[band alignment (HSE06, as a correction to r²SCAN)] BaZn2Si2O7 (Cmcm), (110) surface (remark: about 1.3 eV less on a face of like energy): HSE06 VBO for holes coming from InP = 2.37 eV
[band alignment (HSE06, as a correction to r²SCAN)] BaNd2CoO5 (Immm), (013) surface (remark: from the mean of two faces 0.4 eV apart; about 0.4 eV less on a face of like energy; 4f levels left out): HSE06 VBO for holes coming from InP = -0.96 eV, HSE06 limiting barrier height from InP at the most stable surface = -0.96 eV
[band alignment (HSE06, as a correction to r²SCAN)] YMoO3 (Pnma), (100) surface (remark: about 0.5 eV less on a face of like energy): HSE06 VBO for holes coming from InP = -1.39 eV, HSE06 limiting barrier height from InP at the most stable surface = -1.39 eV